Simulation summary

HSE06 predicts that a sheet of ScOI has an ionization energy of 6.35 eV.

PBEsol gives the (100) surface of Pb5SSe3Te (I4mm) (4.3 Å film) an ionization energy of 4.82 eV.

HISS gives the (001) surface of In2VO5 (Cmcm) (15.4 Å film) an ionization energy of 8.00 eV.

rev-vdW-DF2 predicts that a 2D sheet of orthorhombic PdGeS3 (Cmc21) (2 layers) has an ionization energy of 5.63 eV.

MS-PBEl gives the (100) face of orthorhombic CaAg2SiSe4 (I222) (14.1 Å film) an ionization energy of 4.95 eV.

mBEEF gives the (100) face of tetragonal Mg4ZnSe5 (I-4m2) (8.3 Å film) an ionization energy of 6.60 eV.

r2SCAN gives a substitutional O impurity at the N site (O_N) in a sheet of AlB2N3 (8.33% O) an ionization energy of 2.24 eV.

MGGAC predicts that a sheet of Sb2SeTe2 (P-1) (2 layers) has an ionization energy of 5.14 eV.